Calculations on an H atom (neighbours Ga at 1.76 Å (which has 3 O), Ga at 1.77 Å (3 O); nearest O at 2.67 and 2.69 Å) at an O vacancy holding one H (charge +1; as H on metal; the missing O was bonded to 3 Ga; nearest metals Ga at 1.8 Å, Ga at 2.0 Å, Ga at 2.5 Å, Ga at 3.4 Å and In at 3.6 Å) in a-InGaZnO (In:Ga:Zn = 1:4:1) with r2SCAN meta-GGA (remark: such values missed their lab check, which had only other elements; a learned potential made the glass) yield a ²H quadrupole coupling C_Q (eQV_zz/h) of 0.057 MHz and a η (EFG) of 0.42.